Simulation summary

NbWSSe3 [Pmn21] | optB88-vdW (remark: doubtful: it includes the strain energy of another functional's geometry) | E_f -0.80 eV per atom
CaRuIrSi2 [I-4m2], (100) slab, film 8.2 angstroms in thickness | PET-OMat-S (machine-learned potential) | specific surface energy 1.89 J m-2
ordered W0.5Mo0.5Al [P4mm], neutral V_Mo, 32-atom host supercell, chemical potentials taken from the elemental phases | DFT (LDA) (remark: doubtful: it includes the strain energy of another functional's geometry) | formation enthalpy 3.29 eV
CaMg2CdTe2Se2 [I4/mmm] | hybrid DFT (HSE06) | conduction-band effective mass 0.23 m0
MgCd3SeTe3 [R3m], neutral V_Se, 32-atom host supercell, chemical potentials taken from the elemental phases | PET-MAD-S 1.6 (machine-learned potential) | formation enthalpy 3.93 eV
MgCd4SeTe4 [Cm], Sb substituting for Te (site 4 of 4), 8.33% Sb | DFT (r2SCAN) | lattice constant a 15.22 Å | unit-cell parameter b 4.535 Å | lattice parameter c 11.16 Å | average nearest-neighbor distance at the 4-coordinate dopant site 2.769 Å | relative change in volume per atom -0.178 %
FeCoPtNi [I-4m2], (100) surface, 3.7 Å film | HISS | calculated energy gap 0.00 eV
Au3Cu2 [I4/mmm], (110) slab, film 4.0 angstroms in thickness | BEEF-vdW (remark: doubtful: it includes the strain energy of another functional's geometry) | specific surface energy 0.96 J m-2; vs experiment: Cu0.4Au0.6 (alloy): mean surface energy = 0.91 J/m² (1123 K)
SrCuS2 [Cmcm], (001) slab, film 9.0 angstroms in thickness | TM | conduction band minimum below the vacuum level 3.87 eV
CsNa2AgO2 [Fmmm] | DD-RSH-CAM | median optical transition energy 8.226 eV
CuAgCdGeSTe3 [P1] | SCAN (remark: doubtful: it includes the strain energy of another functional's geometry) | mixing energy relative to Cu2CdGeSTe3 and Ag2CdGeSTe3 in the Cm structure -1.117 meV per atom
In2SnTe [I-42d], P_Sn, substitution level 1/8 | DFT (r2SCAN) (remark: doubtful) | substitution energy -0.17 eV
Ga2Al2NP3 [Cm], (010) slab, film 3.7 angstroms in thickness | WC (remark: doubtful: it includes the strain energy of another functional's geometry) | specific surface energy 0.68 J m-2
Pd5Sn [Cmme], (110) surface, 4.5 Å film | WC (remark: doubtful: it includes the strain energy of another functional's geometry) | specific surface energy 1.55 J m-2
Sr2HfZrO6 [I4/m] | hybrid DFT (HSE06) (remark: doubtful: the cell and its end members may not have kept one structure) | mixing energy relative to SrHfO3 and SrZrO3 in the I4/mcm structure 0.109 meV per atom
Pd2B [Pnnm], (010) slab, film 10.2 angstroms in thickness | HSEsol (remark: doubtful: it includes the strain energy of another functional's geometry) | specific surface energy 1.83 J m-2